{"formula": "Ti₂AlN", "sg": "No. 194", "case": "point defect Cr_Ti, on 1 of 16 sublattice sites", "xc": "PBEsol", "N(E) within ~0.4 eV of EF [states/eV per atom]": 0.461, "spin polarization near the Fermi level [%]": 1.18, "net spin magnetisation per cell [μB]": 1.006, "largest on-site spin moment [μB]": 0.978}
{"formula": "TiMo₂NbC₄", "sg": "No. 12", "case": "(010) surface, 4.6 Å thick layer", "xc": "r²SCAN", "N(E) within ~0.2 eV of EF [states/eV per atom]": 0.459}
{"formula": "Na2TlNbO4", "sg": "I-42m", "case": "(100) surface, 8.8 Å film", "xc": "PBEsol", "surface energy γ [J/m2]": 0.51}
{"formula": "CrPt9Ga2", "sg": "P4/mmm", "xc": "PBEsol", "N(E) within ~0.4 eV of EF [states/eV per atom]": 0.785, "spin polarization near the Fermi level [%]": 35.72, "largest on-site spin moment [μB]": 2.437}
{"formula": "VSb₂Se₄", "sg": "No. 12", "case": "neutral point defect Vac_Sb (site 1 of 2), calculated in a cell of 28 atoms", "xc": "EV93", "net spin magnetisation per cell [μB]": 8.99, "largest on-site spin moment [μB]": 2.409}
{"formula": "Ag₁₂Ga₃Sn", "sg": "No. 123", "xc": "LDA", "remark": "doubtful: the k-mesh, or the interpolation on it, may be too coarse", "N(E) within ~0.4 eV of EF [states/eV per atom]": 0.346}
{"formula": "Ta₂WRu₉", "sg": "No. 123", "case": "neutral point defect Ta_W, 48-atom cell, chemical potentials of the pure elements", "xc": "PBEsol", "E_f [eV]": -0.59}
{"formula": "CdTiTeO6", "sg": "P312", "xc": "HSE06", "theoretical smallest direct gap [eV]": 4.367}
{"formula": "chalcopyrite CuInS2", "sg": "I-42d", "xc": "LDA", "theoretical HOMO-LUMO energy gap ΔEHL [eV]": 0.025}
{"formula": "Ga₂Al₄AsSb₅", "sg": "No. 156", "case": "point defect Pb_Al (site 2 of 4), on 1 of 16 sublattice sites", "xc": "LDA", "remark": "doubtful: the moment doesn't fit the electron count, so bands are partly filled on this k-mesh", "net spin magnetisation per cell [μB]": 0.551, "largest on-site spin moment [μB]": 0.126}
{"formula": "Pd₅HgP", "sg": "No. 123", "case": "neutral point defect V_Pd (12-fold site), 28-atom cell, chemical potentials of the pure elements", "xc": "r2SCAN+SOC", "E_f [eV]": 0.97}
{"formula": "PdZrWSe₆", "sg": "No. 8", "xc": "rVV10", "softest optical mode frequency at q = 0 (negative if unstable) [1/cm]": 49.23}
{"formula": "Ti₃ZnN", "sg": "No. 221", "case": "neutral point defect Ti_Zn, 35-atom cell, chemical potentials of the pure elements", "xc": "PBEsol", "E_f [eV]": 1.00}
{"formula": "CaMg₅Sc₄", "sg": "No. 123", "case": "point defect Lu_Sc (next to 8 Mg and 6 Sc), on 1 of 16 sublattice sites", "xc": "HSE12s", "N(E) within ~0.4 eV of EF [states/eV per atom]": 0.766}
{"formula": "In2Ga2AsSb3", "sg": "Pm", "case": "neutral As interstitial, 32-atom cell, from the pure elements", "xc": "MS1", "remark": "doubtful: it includes the strain energy of another functional's geometry", "E_f [eV]": 1.39}
{"formula": "YSc₄N₅", "sg": "No. 12", "case": "(100) surface, 13.9 Å thick layer", "xc": "PBEsol", "surface energy γ [J/m2]": 3.07}
{"formula": "ZrNi₄P₂", "sg": "No. 136", "case": "(001) surface, 8.9 Å thick layer", "xc": "r2SCAN+rVV10", "work function φ [eV]": 4.54}
{"formula": "La₂SnI₂", "sg": "No. 166", "xc": "r2SCAN+rVV10", "theoretical widest DOS gap near the Fermi level EF [eV]": 0.416, "theoretical HOMO-LUMO energy gap ΔEHL [eV]": 0.416}
{"formula": "LiYF₄ (yttrium lithium fluoride)", "sg": "No. 88", "xc": "BEEF-vdW", "remark": "doubtful: it includes the strain energy of another functional's geometry", "ΔEf [eV atom⁻¹]": -3.91}
{"formula": "Lu3TeSe2H3", "sg": "R32", "xc": "r2SCAN+rVV10", "remark": "doubtful: it includes the strain energy of another functional's geometry", "E_mix (ref. LuTeH and LuSeH, both P6̄m2) [meV/atom]": 26.61}
{"formula": "Ag2CdSiS4", "sg": "Pmn21", "case": "Bi substituting for Si, 1 in 4", "xc": "r2SCAN+D3(BJ)-ATM", "substitution energy [eV]": 2.77}
{"formula": "layered perovskite potassium tetrafluorozincate", "case": "neutral point defect Oᵢ, calculated in a cell of 35 atoms", "xc": "PBEsol", "theoretical widest DOS gap near the Fermi level EF [eV]": 3.217, "theoretical HOMO-LUMO energy gap ΔEHL [eV]": 3.217}
{"formula": "Ca6Sn2NF", "sg": "Fm-3m", "xc": "r²SCAN", "theoretical widest DOS gap near the Fermi level EF [eV]": 0.377, "theoretical HOMO-LUMO energy gap ΔEHL [eV]": 0.377}
{"formula": "AlBNP", "sg": "No. 26", "case": "point defect Ga_B, on 1 of 8 sublattice sites", "xc": "MACE-MPA-0 (machine-learned potential)", "substitution energy [eV]": 0.17}